Task: estimate the DFT-HSE06 result for Na2TlAs (space group Fm-3m).
Answer: calculated smallest direct gap 0.44 eV

Task: estimate the r2SCAN+U+rVV10 result for monoclinic Cr2Ba3O8 (space group C2).
Answer: magnetic moment per atom 0.15 μB/atom

Q: What does DFT-r2SCAN give for ilmenite-type PbCaO3?
A: The bulk modulus is 117 GPa.

Task: estimate the DFT-r2SCAN result for K2NiH4 (space group I4/mmm).
Answer: E_form -0.26 eV/atom

Q: What does a study of an altermagnet's splitting in HSE06 (with r2SCAN's k-mesh correction) give for CoTeO2F2 (space group I41md)?
A: The average altermagnetic splitting ⟨ΔE⟩ from HSE06 is 0.078 eV.

Task: estimate the an optimally tuned hybrid (PBE-based) result for cubic Cs2Se (space group Fm-3m).
Answer: optimally tuned short-range exact-exchange fraction 37.9 % and second central moment of the Wannier function used in the tuning procedure 3.15 Å²

Q: What does DFT-HSE06 give for cubic K2CsSb?
A: The calculated smallest direct gap is 1.61 eV.
When it is measured, the band gap is 1.0 eV (cubic, AlCu2Mn type, p-type).

Q: What does r2SCAN+rVV10 give for tetragonal Fe2MgNa4As4 (space group I-42m)?
A: The magnetic moment per atom is 0.00 μB/atom.

Q: What does r2SCAN+U+rVV10 give for orthorhombic CoOF (space group Pmmn)?
A: The volumetric mass density is 4.92 g/cc.

Q: What does LDA against the same mixture give for CsCl-type CuSc (compare: mixture)?
A: The E(compound) − E(competing-phase mixture) in DFT-LDA is -29 meV atom⁻¹.

Q: What does DFT-r2SCAN give for Nb3CAs (space group Pnma)?
A: The magnetic moment per atom is 0.00 μB/atom.

Q: What does DFT-HSE06 give for monoclinic Co2Ba2O5 (space group Cc)?
A: The HSE06 band gap is 3.34 eV.

Q: What does DFT-HSE06 give for tetragonal SrCsBr3 (space group P4/mbm)?
A: The V/N is 41.8 Å³ per atom.

Q: What does r2SCAN+U give for monoclinic ordered W0.5Mo0.5O3 (space group Pc)?
A: The bulk modulus is 44 GPa.

Q: What does DFT-r2SCAN give for Ba3Ca3Sb4 (space group Pmc21)?
A: The volumetric mass density is 4.35 g/cc and the energy of cohesion is 3.44 eV/atom.

Task: estimate the r2SCAN+rVV10 result for triclinic IrRuNa2O6 (space group P-1).
Answer: volumetric mass density 5.93 g/cc and energy of cohesion 4.68 eV/atom